amorphous-phase Zn₂SiO₄, reaction Zn-O + H2 → Zn-H + H-O of one molecule with one Zn-O bond, typical Zn–O bond of 2.07 Å, with 5 O around the attacked Zn and 1 Si plus 3 Zn on the leaving O, at angles of 96°, 117° and 121° to the bond, reactant complex
functional: r²SCAN+rVV10
remark: a learned potential made the glass
Bader effective charge of the Zn being attacked: 1.37 e
partial charge (Bader) on the leaving O: -1.49 e
net Bader charge on the reacting molecule's attacking H: 0.11 e
q_Bader(transferred H): -0.12 e

amorphous-phase InGaZnO₄, reaction Zn-O + HCl → Zn-Cl + H-O of one molecule with one Zn-O bond, reacting Zn–O bond of 1.92 Å, one selected for a low-lying TS, attacked Zn 4-fold coordinated by O, leaving O with 2 Ga and 1 Zn neighbours at 122° and 123° to the bond, product state
functional: r²SCAN+rVV10
remark: a learned potential made the glass; other bonds change too; the molecule falls apart with no barrier; the attacked bond doesn't fully break
Bader effective charge of the Zn being attacked: 1.29 e
partial charge (Bader) on the leaving O: -1.32 e
Bader charge of the chlorine from the molecule: -0.67 e
q_Bader(transferred H): 0.64 e

amorphous ZnSnO3, reaction Zn-O + HF → Zn-F + H-O of one molecule with one Zn-O bond, at one 2.07 Å bond picked for a low transition state, with the attacked Zn bonded to 4 O, and the leaving O to 3 Zn and 1 Sn at angles of 97°, 111° and 125° to the bond, in the product
functional: r²SCAN+rVV10
remark: a learned potential made the glass; other bonds change too; the molecule falls apart with no barrier
Bader effective charge of the Zn being attacked: 1.34 e
partial charge (Bader) on the leaving O: -1.30 e
Bader charge of the fluorine from the molecule: -0.80 e
q_Bader(transferred H): 0.68 e